DFT results

bare Pd(111) surface, surface Pd atom (bonded to 9 Pd, and to C and W of the adsorbate; level with the adsorbate-free surface's top heavy atom) beside reacted W(CO)6 (split into C5O5W (on Pd) and CO (on Pd)), coverage 0.95 per nm²
functional: r²SCAN+rVV10
remark: other products may be lower
smallest bonded Pd–Pd distance: 2.66 Å
largest bond length d(Pd–Pd): 3.06 Å
Pd–C bond length to the adsorbate: 2.19 Å
Pd–W bond length to the adsorbate: 2.61 Å